Computed values

Formula; Case; Functional; Remark; Initial-state contribution to the Zn 1s binding energy shift from the average over Zn atoms in the defect-free film [eV]; Initial-state contribution to the Zn 1s binding energy shift, referenced to the same atom with no defect present [eV]
amorphous InGaZnO4 (cooled at 3 K/ps); "Zn atom (bonded to 4 O; 3.62 Å from the defect) at an O vacancy (charge 0; the missing O was bonded to 1 In, 1 Ga and 2 Zn; nearest metals Ga at 1.5 Å, Zn at 1.5 Å, In at 2.2 Å, Zn at 2.5 Å and Zn at 3.6 Å)"; DFT (r2SCAN); "not checked against measurements; a learned potential made the glass; with the core hole its sign may differ"; -0.04; -0.01